Calculated properties

r2SCAN+SOC run on LaTe2S, sheet (remark: doubtful) finished: workfunction = 4.88 eV
DFT-r2SCAN run on La2RhGa (P21/m) finished: mean atomic volume = 26.2 Å³ per atom
PET-OMat-S (machine-learned potential) run on ZrTa3C4 (No. 139), neutral tantalum-site vacancy (V_Ta) (site 2 of 2), pure-element reservoirs, 32-atom supercell finished: formation enthalpy = 4.53 eV
DFT-PBEsol run on Ag2In2GeSe6 (No. 9), neutral germanium-site vacancy (V_Ge), pure-element reservoirs, 44-atom supercell finished: formation enthalpy = 2.13 eV